## kesterite Cu$_2$BeSnSe$_4$
DFT (r2SCAN) results
ε(0): 13.3

## AgPtF$_5$ [C2/c]
DFT (r2SCAN) results
ε(0): 5.6

## CsMnCl$_3$ [R-3m]
r2SCAN+U+rVV10 and HSE06 results
ε(0): 7.3

## ordered CaSe$_{0.2}$S$_{0.8}$ [C2/m]
DFT (r2SCAN) results
ε(0): 10.9

## Ag2SnTeS2 [Cmc21]
r2SCAN and r2SCAN+rVV10 results
ε(0): 11.9

## SrPd$_2$S$_4$ [P2$_1$/m]
DFT (r2SCAN) results
ε(0): 18.0

## Cs2Hg3Se4 [Ibam]
r2SCAN and r2SCAN+rVV10 results
ε(0): 22.1

## MgSb$_2$F$_{12}$ [C2]
r2SCAN and r2SCAN+rVV10 results
ε(0): 4.4

## CuAu-I-type GaSb$_{0.5}$As$_{0.5}$
r2SCAN and r2SCAN+rVV10 results
ε(0): 15.9

## Na$_2$ZnS$_2$ [Ibam]
DFT (r2SCAN) results
ε(0): 10.9

## Ba$_3$Al$_{10}$GeO$_{20}$ [C2/m]
DFT (r2SCAN) results
ε(0): 9.8

## CaSn$_2$O$_5$ [Cmcm]
DFT (r2SCAN) results
ε(0): 9.4

## rhombohedral Al$_4$C$_3$ [R-3m]
DFT (r2SCAN) results
ε(0): 15.9

## orthorhombic FeAlO$_3$
r2SCAN+U and HSE06 results
ε(0): 14.4

## Ba$_4$Sb$_2$O [I4mm]
r2SCAN and r2SCAN+rVV10 results
ε(0): 22.0

## Sr$_5$O(PO$_4$)$_3$ [P6$_3$/m]
r2SCAN and HSE06 results
ε(0): 9.1